Calculations on HfMnFeAl in F-43m, No. 216 with DFT-r2SCAN yield a calculated band gap of 0.00 eV. Calculations on Na3VSe4 in I-43m with DFT-PBE yield a calculated band gap of 0.63 eV. With DFT-r2SCAN, we obtain for TlAgF4 in I4/mcm, No. 140 a calculated band gap of 0.00 eV. With DFT-HSE06, we obtain for Cs2TlBi in Fm-3m, No. 225 a calculated band gap of 0.45 eV.